Calculated properties

binary-encounter-Bethe (BEB) theory on G0W0 levels//ωB97X-D3(BJ) predicts that gaseous AlF3(NHMe2) (name: (dimethylamine)trifluoroaluminium) (remark: not checked against measurements) has an electron-impact total ionization cross section (TICS) at 200 eV of 11.5 Å², an electron-impact total ionization cross section (TICS) at 500 eV of 7.22 Å² and an electron-impact total ionization cross section (TICS) at 1000 eV of 4.50 Å². binary-encounter-Bethe (BEB) theory on G0W0 levels//ωB97X-D3(BJ) predicts that gaseous CF3CH2OCF2CHF2 (name: 1,1,2,2-tetrafluoroethyl 2,2,2-trifluoroethyl ether) (remark: not checked against measurements) has an electron-impact total ionization cross section (TICS) at 200 eV of 15.1 Å², an electron-impact total ionization cross section (TICS) at 500 eV of 9.94 Å² and an electron-impact total ionization cross section (TICS) at 1000 eV of 6.33 Å².